Simulation summary

With DFT (PBEsol), we obtain for rhombohedral bismuth iron oxide (+1.5% equibiaxial strain in (0001), other strain components zero) an average distance from each atom to its closest neighbor of 2.018 Å, a minimum distance from O to its nearest neighbors of 1.949 Å and a d$_{max}$ from O to its first coordination shell of 2.484 Å.
With DFT (PBEsol), we obtain for tetragonal ReMnAl$_2$Pb$_2$ (P$\bar{4}$m2, tetragonal) (lattice fixed to that of ReMnAl$_2$Sn$_2$) an average distance from each atom to its closest neighbor of 2.604 Å and a mean bond length between the Pb site and its 10 nearest neighbours of 2.954 Å.
Calculations on hexagonal ordered FeSn$_{0.5}$Si$_{0.5}$ (P$\bar{6}$m2, hexagonal) (lattice fixed to that of Fe$_2$SnGe) with DFT (PBEsol) yield an average distance from each atom to its closest neighbor of 2.499 Å and a mean bond length between the Si site and its 6 nearest neighbours of 2.496 Å.
Calculations on orthorhombic Bi$_2$TiFeO$_6$ (Amm2, orthorhombic) (-4.5% equibiaxial strain in (001), other strain components zero) with DFT (PBE) yield an average distance from each atom to its closest neighbor of 1.924 Å, a minimum distance from Ti to its nearest neighbors of 1.813 Å and a d$_{max}$ from Ti to its first coordination shell of 1.857 Å.
With DFT (PBEsol), we obtain for rhombohedral Y$_2$Al$_3$N$_5$ (R$\bar{3}$m, rhombohedral) (lattice fixed to that of Y$_2$Sc$_3$N$_5$) an average distance from each atom to its closest neighbor of 2.277 Å and a mean bond length between the Al site and its 6 nearest neighbours of 2.246 Å.
With DFT (PBEsol), we obtain for trigonal Ba$_3$SrNb$_2$O$_9$ (P$\bar{3}$m1, trigonal) ([0001] axis strained by +2%, remaining dimensions unchanged) an average distance from each atom to its closest neighbor of 2.165 Å, a minimum distance from Sr to its nearest neighbors of 2.415 Å and a d$_{max}$ from Sr to its first coordination shell of 2.415 Å.
Calculations on monoclinic HfTi$_2$ (C2/m, monoclinic) ([001] axis strained by +2.4%, remaining dimensions unchanged) with DFT (PBE) yield an average distance from each atom to its closest neighbor of 2.935 Å, a minimum distance from Hf to its nearest neighbors of 2.957 Å and a d$_{max}$ from Hf to its first coordination shell of 3.153 Å.
With DFT (PBE), we obtain for tetragonal ordered Ba$_{0.5}$Sr$_{0.5}$TiO$_3$ (P4/mmm, tetragonal) ([110]–[001] shear strain: +6.75%) an average distance from each atom to its closest neighbor of 2.138 Å, a minimum distance from O to its nearest neighbors of 1.991 Å and a d$_{max}$ from O to its first coordination shell of 1.994 Å.
With DFT (PBE), we obtain for ReCoP (Pnma) (+3.38% shear strain between [010] and [100]) an average distance from each atom to its closest neighbor of 2.223 Å, a minimum distance from P to its nearest neighbors of 2.167 Å and a d$_{max}$ from P to its first coordination shell of 2.710 Å.
Calculations on a free-standing 2D crystal of SnBiSbTe$_4$ (+3% in-plane uniaxial strain perpendicular to the shortest lattice vector) with DFT (PBE) yield an average distance from each atom to its closest neighbor of 3.108 Å, a thickness t measured between outermost atomic centres of 11.10 Å, a minimum distance from Sb to its nearest neighbors of 3.025 Å, a d$_{max}$ from Sb to its first coordination shell of 3.240 Å and an in-plane transverse strain of -0.644 %.
With r2SCAN meta-GGA, we obtain for orthorhombic ordered In$_{0.5}$Ga$_{0.5}$As (Aem2, orthorhombic) ([001] axis strained by -1.5%, remaining dimensions unchanged) an average distance from each atom to its closest neighbor of 2.488 Å, a minimum distance from Ga to its nearest neighbors of 2.443 Å and a d$_{max}$ from Ga to its first coordination shell of 2.483 Å.
With DFT (PBEsol), we obtain for Cr3Si (Pm-3n) (+2.25% shear strain between [110] and [001]) an average distance from each atom to its closest neighbor of 2.294 Å, a minimum distance from Si to its nearest neighbors of 2.481 Å and a d$_{max}$ from Si to its first coordination shell of 2.510 Å.
With DFT-LDA, we obtain for trigonal PbHgSeTe (P3m1, trigonal) (lattice fixed to that of PbCdSeTe) an average distance from each atom to its closest neighbor of 2.769 Å and a mean bond length between the Hg site and its 4 nearest neighbours of 2.673 Å.
Calculations on B3 aluminum monophosphide (+2.25% equibiaxial strain in (001), other strain components zero) with DFT (PBE) yield an average distance from each atom to its closest neighbor of 2.420 Å, a minimum distance from Al to its nearest neighbors of 2.420 Å and a d$_{max}$ from Al to its first coordination shell of 2.420 Å.
With DFT (PBEsol), we obtain for monoclinic CsBSe$_3$ (P2$_1$/c, monoclinic) ([010] axis strained by -3%, remaining dimensions unchanged) an average distance from each atom to its closest neighbor of 2.348 Å, a minimum distance from Cs to its nearest neighbors of 3.545 Å and a d$_{max}$ from Cs to its first coordination shell of 3.942 Å.
With DFT (PBEsol), we obtain for cubic ordered NaBr$_{0.25}$Cl$_{0.75}$ (Pm$\bar{3}$m, cubic) (+4.5% equibiaxial strain in (001), other strain components zero) an average distance from each atom to its closest neighbor of 2.841 Å, a minimum distance from Br to its nearest neighbors of 2.841 Å and a d$_{max}$ from Br to its first coordination shell of 2.969 Å.
Calculations on monoclinic Ga$_6$SeS$_5$ (Cm, monoclinic) (+3% equibiaxial strain in (100), other strain components zero) with PBE+D3(BJ) yield an average distance from each atom to its closest neighbor of 2.390 Å, a minimum distance from Ga to its nearest neighbors of 2.368 Å and a d$_{max}$ from Ga to its first coordination shell of 2.491 Å.
With DFT (PBE), we obtain for monoclinic silicon(IV) oxide (C2/c, monoclinic) ([001] axis strained by +3%, remaining dimensions unchanged) an average distance from each atom to its closest neighbor of 1.624 Å, a minimum distance from O to its nearest neighbors of 1.621 Å and a d$_{max}$ from O to its first coordination shell of 1.628 Å.
Calculations on cubic BaNbPt$_4$ (F$\bar{4}$3m, cubic) (lattice fixed to that of BaZrPt$_4$) with DFT (PBEsol) yield an average distance from each atom to its closest neighbor of 2.863 Å and a mean bond length between the Nb site and its 16 nearest neighbours of 3.217 Å.
With DFT (PBEsol), we obtain for orthorhombic Nb$_4$Cr$_4$CN$_3$ (Amm2, orthorhombic) ([100]–[010] shear strain: +6.75%) an average distance from each atom to its closest neighbor of 2.026 Å, a minimum distance from Nb to its nearest neighbors of 2.067 Å and a d$_{max}$ from Nb to its first coordination shell of 2.283 Å.
With DFT (PBEsol), we obtain for trigonal ordered Cd$_{0.25}$Hg$_{0.25}$Zn$_{0.5}$Se (P3m1, trigonal) (+3% equibiaxial strain in (0001), other strain components zero) an average distance from each atom to its closest neighbor of 2.554 Å, a minimum distance from Cd to its nearest neighbors of 2.643 Å and a d$_{max}$ from Cd to its first coordination shell of 2.663 Å.
With DFT (PBEsol), we obtain for In2Ga2AsSb3 (Cm) (+1.5% biaxial strain in the (001) plane, other dimensions held) an average distance from each atom to its closest neighbor of 2.622 Å, a minimum distance from Ga to its nearest neighbors of 2.491 Å and a d$_{max}$ from Ga to its first coordination shell of 2.703 Å.
Calculations on a free-standing 2D crystal of cobalt dichloride (uniaxially strained by +0.75% along a shortest lattice vector) with DFT (PBEsol) yield an average distance from each atom to its closest neighbor of 2.378 Å, a thickness t measured between outermost atomic centres of 2.668 Å, a minimum distance from Co to its nearest neighbors of 2.378 Å, a d$_{max}$ from Co to its first coordination shell of 2.387 Å and an in-plane transverse strain of -0.769 %.
Calculations on tetragonal hafnium dioxide (P4$_2$/mnm, tetragonal) (lattice fixed to that of NbO$_2$) with DFT (PBEsol) yield an average distance from each atom to its closest neighbor of 2.017 Å and a mean bond length between the Hf site and its 6 nearest neighbours of 2.034 Å.